First-principles data

With ωB97M-V//r²SCAN+rVV10, we obtain for the reaction Hf* + 4 F* + 2 CH3OH(g) → Hf vacancy + HfF2(OCH3)2(g) + 2 HF(g) at a top Hf atom (originally bonded to 6 F) on non-crystalline HfF₄ (1.39 nm² cell) (remark: r2SCAN+rVV10 missed its lab check on which materials etch; one site of one small amorphous model) an overall reaction energy, normalized per atom removed of 3.80 eV.
With DFT (r2SCAN), we obtain for a Zn atom (bonded to 4 O; to 5 O without the defect; 3.12 Å from the defect) at an O vacancy (charge +2; the missing O was bonded to 2 In and 1 Ga; nearest metals In at 2.5 Å, Ga at 3.0 Å, In at 3.0 Å, Zn at 3.1 Å and In at 3.3 Å) in amorphous InGaZnO4 of low density (5.53 g/cm³) (remark: such values missed their lab check; a learned potential made the glass) a ⁶⁷Zn NMR quadrupolar coupling parameter C_Q of 25.3 MHz and an EFG asymmetry parameter η of 0.30.
Calculations on Bi incorporated on the Zn sublattice (BiZn) in ZnO (in its lowest form at each charge) with HSEsol (remark: not checked against measurements) yield a lowest eigenvalue of the elastic dipole tensor in charge state +1, with the Fermi level at the VBM (positive for lattice expansion) of 13.2 eV, a P_2 (principal elastic dipole components ordered P_1 ≤ P_2 ≤ P_3, positive = expansive), q = +1, E_F = E_VBM of 14.6 eV and a maximum principal elastic dipole, charge +1, E_F − E_VBM = 0 (positive for expansion) of 14.6 eV.
Calculations on the gas-phase reaction C6H5NH2 + SiCl(OSiH3)3 → HCl + Si(OSiH3)3(NHC6H5) (second reactant: a molecular model of a chloride; surface modeled: silica) with r²SCAN-D4//ωB97X-D3(BJ) (remark: not checked against measurements) yield a relative enthalpy ΔH of the singlet TS in step 2 of 2 at 298 K (separated reactants as zero) of -2.0 kJ mol⁻¹.
Calculations on Hf_Al at the 180° (101̄0) domain wall in wurtzite AlN (the zigzag inversion boundary IDB*, charge +1, one defect per 185 Å² of wall) with r²SCAN on r²SCAN+rVV10 geometries (remark: not checked against measurements; uncorrected for its images' field, which can attract the wall) yield a defect binding energy at the domain wall, where positive values favour binding of 0.019 eV and an abs(ΔE) between the two domains of 0.000 eV.
Calculations on rutile TiO2 with 1 Al for Ti and 1 interstitial H in 8 formula units (lowest arrangement found, (110) film at 0% biaxial strain, space group P1, the ideal rutile cell's axes a ≤ b) with DFT (PBEsol) (remark: not checked against measurements; the cell is polar, so this may be a frozen ferroelectric's response; undoped rutile TiO2 comes out much too soft; includes local shifts around the defects) yield an ionic polarisation using formal charges of 11.9 μC/cm².
Calculations on the reaction [C4H9S]* + MoF6 → F* + [C4H9S]MoF5 at a full inhibitor layer of butanethiol (bound by BuSH → C4H9S* + ½ H2; 5.6 per nm²), less one molecule per cell, on TiN (100), bare (1.78 nm² cell) with rev-vdW-DF2//r²SCAN+rVV10 (remark: not checked against measurements; from a constrained structure, not a true saddle; the products lie above the transition state; the reference layer relaxed to a lower form; the top may be a constrained point on the way into the layer) yield an apparent barrier (transition state vs. separated reactants) of -0.72 eV.
Calculations on the aqueous cleavage of the Si-O bond of SiH2(OH)-OSiH3 (a cluster model of hydrogen silsesquioxane) by water (helped by H3PO4) (3 further explicit waters, etchant at 1 mol/L, an alternative to the lowest path found, direct path with no adduct) with r²SCAN-D4/SMD//B3LYP-D4 (remark: this method missed its lab check) yield an activation free energy at 25 °C (largest rise from the reactants or any earlier minimum) of 68.7 kJ mol⁻¹.
Calculations on H_i in a-In-Ga-Zn-O (In:Ga:Zn = 1:4:1) (174-atom sample no. 5) with HSE06 (relaxed in HSE06) (remark: a learned potential made the glass; the activation energy is too high, to judge by measurements) yield a percolation barrier for migration, referenced to the deepest site, charge +1 of 1.56 eV.
With HSE06 on r²SCAN+rVV10 geometries, we obtain for parallel-stacked 3-layer WS₂ with an AbA BcB AbA sequence (sites lettered from the bottom, anions in capitals) (remark: not checked against measurements) a layer 2 character of the conduction-band minimum (bottom layer = 1) of 0.00 % and a layer 3 character of the conduction-band minimum (bottom layer = 1) of 50 %.
With RPBE//rev-vdW-DF2, we obtain for CCHC(C)CHCCHC(ads) on Ru(101̄1) (remark: the same calculation in rev-vdW-DF2 missed its lab check) a ΔE_form (ref. CH₄(g) and H₂(g)) of 9.72 eV.
Calculations on a free-standing (101) slab of polar orthorhombic (Pca21) HfO₂ with 8 cation layers (polar axis c, with 5 H2O taken up on each face per 36 Å² cell) with r²SCAN+rVV10 (remark: not checked against measurements; it may have no barrier to the lower form; some molecules are loosely bound and turn easily; sensitive to the arrangement of H; only metastable; the k-mesh can miss a band edge) yield an ionization energy at the positive polar face of 4.99 eV, an ionization energy of the negative polar surface of 8.01 eV, an electron affinity (positive polarization face) of 1.70 eV, an electron affinity χ of the negatively poled surface of 4.72 eV and a computed E_gap (counting any surface states) of 3.29 eV.